Task: estimate the PET-MAD-S 1.6 (machine-learned potential) result for AlSr2VO6 (P4/mmm).
Answer: lowest optical phonon frequency at Γ (imaginary shown as negative) -275.6 cm⁻¹

Q: What does PET-OMat-S (machine-learned potential) give for IrAg2Ni (Pmm2) (at p = 12 GPa)?
A: The mean atomic volume is 14.2 Å^3/atom.

Task: estimate the PBEsol result for CaCu5-type YNi5 ((0001) biaxial strain, ε = +2%).
Answer: density of states within about 0.2 eV of the Fermi energy 1.095 states/eV per atom, spin polarisation in the vicinity of the Fermi level -20.79 %, largest local magnetic moment (spin contribution) 0.319 Bohr magnetons, elastic strain energy 9.525 meV per atom and mean in-plane stress (negative in compression) 5.698 GPa

Q: What does PET-MAD-S 1.6 (machine-learned potential) give for TaNbRu6 (P4/mmm) (-0.8% biaxial strain in the (001) plane)?
A: The elastic strain energy is 1.053 meV per atom and the mean in-plane stress (negative in compression) is -1.457 GPa.

Q: What does PET-OMAD-S (machine-learned potential) give for Sc2Ge2Te5 (P3m1) (P3m1 atomic arrangement with 36% mixed pairs) (remark: doubtful: it includes the strain energy of another functional's geometry)?
A: The ΔE relative to the P-3m1 ordered structure (29% unlike pairs) is -5.244 meV per atom.

In experiments on BaTiO3 (P4mm), the band gap is 3.3 eV (tetragonal).
Q: What does GW (G₀W₀@PBE) give for tetragonal barium titanate?
A: The calculated band gap is 3.35 eV.

Task: estimate the GLLB-SC result for K2SeBr6 (Fm-3m) (+0.5% biaxial strain in the (001) plane).
Answer: electron effective mass m* 0.37 m₀

Task: estimate the PBE result for Ba2LaNi3O7 (Pmmm).
Answer: formation energy -1.85 eV atom⁻¹

Q: What does PET-OMat-S (machine-learned potential) give for Al2NP (P3m1)?
A: The elastic constant C44 is 53.86 GPa.

Task: estimate the r2SCAN result for ordered Ge0.5Si0.5O2 (Pmn21) (applied [001]–[100] shear of +1.5%).
Answer: calculated lowest direct bandgap 3.885 eV

Task: estimate the GFN1-xTB (tight binding) result for In4N3As (Amm2).
Answer: mean atomic volume 19.4 Å^3/atom

Task: estimate the PET-OMAD-S+D3(BJ) (machine-learned potential) result for SiS2 (P21/c) (+0.5% biaxial strain in the (100) plane).
Answer: lowest optical phonon frequency at Γ (imaginary shown as negative) 86.24 cm⁻¹